Formula & System & Method & Remark & Result \\
\hline
amorphous SiO2 with an OH coverage of 4.1 nm⁻² & etch step (*O)SiF3 + HF(g) → *OH + SiF4(g) (HF breaking the last Si-O back bond; once the site has reacted with 2 HF), initial bond lengths at one Si site: Si–F 1.57, 1.57, 1.57 Å, Si–O 1.59 Å, cell area 1.45 nm² & RPBE//r²SCAN+rVV10 & not checked against measurements; one patch of a glass that a learned potential made; one site of one small amorphous model; the surface is metastable, as it has a lower form & reactant adsorption energy before reaction (negative means binding) -0.42 eV; reaction energy from the separated reactants to the separated products -0.23 eV; lowest reaction energy found among the sites, separated reactants to separated products -0.26 eV; energy of reaction from the isolated reactants to the adsorbed products, without desorption -0.02 eV \\
H-terminated Si(100)-(2×1) (one H per dimer atom) & etch step (*Si)2(*SiH)Si(OCH3) + H2O(g) → (*Si)2Si(OCH3)(OH) + *SiH2 (H2O breaking the Si-Si dimer bond), in-plane cell area of 1.18 nm² & HSE06-D3(BJ)//r²SCAN+rVV10 & not checked against measurements & E_ads of the reactant (negative if bound) -0.31 eV; ΔE_rxn from isolated reactants to product -0.90 eV \\